## NiCuLaGe2 (P4/nmm)
MACE-MPA-0 (machine-learned potential) results
Voigt–Reuss–Hill shear modulus: 47.00 GPa
polycrystalline Young's modulus (Hill): 120.3 GPa
C11: 157.9 GPa
C12: 40.91 GPa
C13: 67.78 GPa
C33: 151.4 GPa